First-principles data

## BaCuSn2 [R-3m]
GAM results
lowest optical-branch frequency at the BZ center (negative for an imaginary mode): 53.24 cm-1